a-SiO$_2$ with a surface OH coverage of 4.1 per nm², reaction O-H* + Ru(tmm)(CO)3 → O-Ru(CO)3(tmm·H)* (Ru(tmm)(CO)3 = tricarbonyl(trimethylenemethane)ruthenium) at a full inhibitor layer of 2,2,6,6-tetramethyl-3,5-heptanedione (enol) (bound by Hthd + OH* → C11H19O2* + H2O; 1.4 per nm²), 1.45 nm² supercell by r2SCAN+rVV10 (remark: an unconfirmed saddle; one patch of a glass that a learned potential made; the reference layer relaxed to a lower form; the slab has a lower form) -> interatomic distance between the reacting hydrogen and carbon atoms at the transition state 1.19 Å, interatomic distance between the reacting ruthenium and oxygen atoms at the transition state 3.09 Å, interatomic distance between the reacting oxygen and hydrogen atoms at the transition state 1.68 Å, interatomic distance between the reacting ruthenium and carbon atoms at the transition state 2.47 Å